First-principles data

the RbCl₃(100) surface [P1̄] (11.0-Å-thick slab) was studied in DFT (PBEsol), where its VBM depth below vacuum equals 6.8 eV.